DFT results

optB86b-vdW gives a bilayer of H-WSTe (S-W-Te from the bottom) on MoSe2 midway between AbA BcB and AbA CaC stacking (stacking sequence read from the bottom up, capital letters denote anions, lattice-matched by strain) (remark: not checked against measurements; sensitive to the choice of valence shells) a total energy referenced to the AbA BcB-stacked structure of 20.68 meV per unit cell and an interlayer distance between facing atomic planes of 3.180 Å. rev-vdW-DF2 in Quantum ESPRESSO on VASP's geometries gives a parallel bilayer of WSe2 midway between AbA BcB and AbA CaC stacking (sites lettered from the bottom, anions in capitals) (remark: not checked against measurements; sensitive to the choice of valence shells) a total energy referenced to the AbA BcB-stacked structure of 13.86 meV per unit cell.